Simulation summary

Compound, Functional, Remark, Energy of mixing from InSb and GaSb in the F-43m structure [meV/atom]
CuAu-ordered InGaSb₂, DFT-PBEsol, doubtful: it includes the strain energy of another functional's geometry, 14.91